1. BaOsCl6 (R-3m, No. 166): r2SCAN+rVV10 average spin moment per Os atom including induced moments 2 μB
2. Ca2RuIrO6 (C2/m, No. 12): DFT-r2SCAN average spin moment per Ru atom including induced moments 1.74 μB, average spin moment per Ir atom including induced moments 0.76 μB
3. RuIrF6 (R-3): DFT-r2SCAN average spin moment per Ru atom including induced moments 1 μB
4. Fe2VO3(PO4) (Cm, No. 8): r2SCAN+U average spin moment per Fe atom including induced moments 4 μB